1. MoWFe2Pt4 (P4/mmm, no. 123), (1+1) SL: LDA theoretical VBM–CBM gap 0.00 eV
2. CrHfC2 (I41/amd, no. 141): GGA-PBEsol theoretical VBM–CBM gap 0.00 eV
3. CaFeRuNi3 (P6/mmm, no. 191), (1+1) SL: GGA-PBEsol E_f 0.08 eV/atom
4. SiGeO4 (I-4, no. 82), (1+1) SL: MS0 (remark: doubtful) reciprocal of the direction-averaged inverse hole effective mass 5.011 m_e